{"compound": "reactant complex of the gas-phase reaction Si(CH3)2(N(CH3)2)2 + HOSiH2OSiH2OH → Si(CH3)2(N(CH3)2)(OSiH2OSiH2OH) + HN(CH3)2", "system": "singlet; path: proton relay through the neighboring OH; second reactant: a molecular model of a pair of neighbouring silanols; surface modeled: silica", "method": "PW6B95-D3(BJ)//ωB97X-D3(BJ)", "remark": "not checked against measurements", "enthalpy at 298 K relative to the separated reactants [kJ/mol]": -52.6}
{"compound": "gas-phase DEA channel Ga(SiH3)2 + e⁻ → Ga(SiH3)⁻ + SiH3", "method": "B2GP-PLYP-D3(BJ)//ωB97X-D3(BJ)", "remark": "not checked against measurements", "thermochemical threshold energy at 0 K [eV]": 0.91}
{"compound": "a-InGaZnO (In:Ga:Zn = 1:1:4)", "system": "Zn atom (bonded to 4 O; 3.45 Å from the defect) at an O vacancy (charge 0; the missing O was bonded to 2 In and 2 Zn; nearest metals In at 1.8 Å, In at 2.2 Å, Zn at 2.4 Å, Zn at 3.0 Å and Zn at 3.4 Å)", "method": "r2SCAN", "remark": "such values missed their lab check; a learned potential made the glass; it may ionize in a larger cell", "quadrupole coupling C_Q of ⁶⁷Zn [MHz]": 9.6, "field-gradient asymmetry η": 0.63}
{"compound": "gaseous MoH(CO)2", "system": "name: dicarbonylhydridomolybdenum", "method": "ωB97M-V without VV10//ωB97X-D3(BJ)", "remark": "not checked against measurements", "mean static electronic polarizability [Å³]": 11.1}
{"compound": "cubic Y2O3", "space_group": "Ia-3", "system": "N on O's site, charge +2, spin 1/2, about C1 symmetry, nucleus: Y with 5 O at 2.20 to 2.27 Å and 1 N at 2.30 Å, 2.3 Å from the atom with the most spin", "method": "r2SCAN on HSE06 geometries", "net spin on the atom (in its Voronoi cell) [electrons]": -0.006}
{"compound": "anatase-phase TiO2 in which 2 La and 1 W replace Ti atoms in a cell of 8 formula units", "system": "lowest in energy of the arrangements tried, cell shape and volume relaxed", "method": "HSE06 on r2SCAN+rVV10 geometries", "remark": "the same calculation in r2SCAN+rVV10 missed its lab check; the rutile cell is partly reconstructed; the anatase cell is probably only metastable; the anatase cell is partly reconstructed; these methods wrongly put other TiO2 phases below rutile", "energy relative to the rutile phase [meV per formula unit]": -136.1}
{"compound": "unmodified cobalt (0001)", "system": "ordered monolayer of the thiol C11H24S (R-SH → RS* + ½ H2, R = undecyl), 4.76 × 10¹⁴ molecules/cm², 1 per cell", "method": "rev-vdW-DF2", "remark": "not checked against measurements; uncertain by about 0.2 μB", "change in the ferromagnetic slab's spin moment on coating [μB per molecule]": -0.7}
{"compound": "Sr3Al2Si2", "space_group": "Immm, orthorhombic", "system": "r²SCAN geometry, a < b < c setting", "method": "r2SCAN + Boltzmann transport with a constant mean free path", "remark": "this method missed its lab check; so anisotropic that a polycrystal's value can lie far from the mean", "apparent carrier density from the size of the mean Hall coefficient at 295 K [×10²² cm⁻³]": 5.12, "Hall mobility at 295 K per nm of mean free path [cm²/(V s)]": 0.281}
{"compound": "Si0.5Ge0.5(100)-(2×1), with one Cl on each dimer atom versus amorphous SiO2 with 4.1 OH per nm²", "system": "initial uptake of SiHCl3 with no inhibitor, precursor partial pressure 10 Pa", "method": "transition-state theory on optB88-vdW//r2SCAN+rVV10 (no better than guessing on published processes)", "remark": "r2SCAN+rVV10 missed its lab check on sticking probabilities; first steps on ideal surfaces, not a film's selectivity; one patch of a glass that a learned potential made; the limits are for a further step that takes 1 s or no time; the slab has a lower form; this approach missed its lab check on selectivity; uptake on Cl-terminated SiGe may be too low", "lower limit of log10 of the uptake rate on Cl-terminated SiGe over that on SiO2 (400 °C)": -19.2, "lower limit of log10 of the uptake rate on Cl-terminated SiGe over that on SiO2 (500 °C)": -18.2, "lower limit of log10 of the uptake rate on Cl-terminated SiGe over that on SiO2 (600 °C)": -17.5, "upper limit of log10 of the uptake rate on Cl-terminated SiGe over that on SiO2 (400 °C)": -7.9, "upper limit of log10 of the uptake rate on Cl-terminated SiGe over that on SiO2 (500 °C)": -6.7, "upper limit of log10 of the uptake rate on Cl-terminated SiGe over that on SiO2 (600 °C)": -5.7}
{"compound": "amorphous SiO2 with 4.1 OH per nm²", "system": "reaction [C2H3O2]* + CoCp2 → C5H5* + [C2H3O2]Co(C5H5) (CoCp2 = bis(cyclopentadienyl)cobalt) at a full inhibitor layer of acetic acid (bound by AcOH + OH* → C2H3O2* + H2O; 3.4 per nm²), 1.45 nm² cell, gas at 10 Pa", "method": "transition-state theory on rev-vdW-DF2//r2SCAN+rVV10", "remark": "not checked against measurements; a higher saddle may lie on the way; from a constrained structure, not a true saddle; one patch of a glass that a learned potential made; the slab has a lower form; with estimated vibrations", "log10 of the rate constant of the reaction from the adsorbed state in s⁻¹ (250 °C)": -3.9}
{"compound": "polar orthorhombic (Pca21) Hf0.5Zr0.5O2 with Sn on 6.25% of the cation sites", "system": "(001) film at -2% biaxial strain, one quasi-random Hf15Zr15Sn2O64 cell", "method": "r2SCAN+rVV10", "mean Bader charge of Sn [e]": 2.62, "mean Bader charge of Hf [e]": 2.73, "mean Bader charge of Zr [e]": 2.69, "mean Bader charge of O [e]": -1.35}
{"compound": "Cl-for-O substitution in amorphous In-Ga oxide with 3 In to every 1 Ga", "system": "O site, first-shell In at 2.15, 2.16, 2.17 and 2.21 Å in the undefected cell", "method": "HISS", "remark": "a learned potential made the glass; not checked against measurements; one site in one model", "reaction energy of filling the O vacancy (negative if favourable) (from ½Cl2, charge 0 when empty and +1 when filled, Fermi level at the conduction band minimum) [eV]": -1.51, "reaction energy of filling the O vacancy (negative if favourable) (from ½Cl2, charge +2 when empty and +1 when filled, Fermi level at the conduction band minimum) [eV]": -2.13}